formula & symmetry & method & remark & result \\
\hline
Pb$_{4}$SSe$_{3}$ & Cm & PET-OMat-S (machine-learned potential) & without LO-TO splitting & highest Γ-point phonon frequency 240 cm-1 \\
Al$_{2}$SiZr & I4/mmm & TM & - & atomic volume 16.4 A^3/atom \\